Calculated properties

| Formula | Symmetry | Method | Result |
|---|---|---|---|
| ordered Mg0.25Hg0.25Cd0.5Se | #121 | HSE06 | calculated minimum direct band gap 1.61 eV; calculated SOC-corrected band gap 1.48 eV; calculated spin-orbit-corrected direct band-gap energy 1.48 eV |
| Cs3I2Cl | P-3m1 | HSE06 | calculated minimum direct band gap 5.02 eV; calculated SOC-corrected band gap 4.69 eV; calculated spin-orbit-corrected direct band-gap energy 4.69 eV |
| Sc2GeSe4 | Fd-3m | HSE06 | calculated minimum direct band gap 1.29 eV; calculated SOC-corrected band gap 1.22 eV |
| CdRuCl6 | #12 | HSE06 | calculated minimum direct band gap 2.05 eV |